| formula | space group | functional | result |
|---|---|---|---|
| NiAu7 | I4/mmm | HSE12s | V/N 16.8 Å³ per atom |
| ordered Ba0.25Sr0.25Ca0.5Se2 | P422 | PBEsol+D3 | hole effective mass (harmonic mean over directions) 0.408 mₑ |